First-principles data

TPSS gives ordered CdS0.5Te0.25Se0.25 [Amm2] (remark: doubtful: it includes the strain energy of another functional's geometry) a relative energy taking the Pm atomic ordering with 46% unlike-species pairs as zero of 12.05 meV atom⁻¹.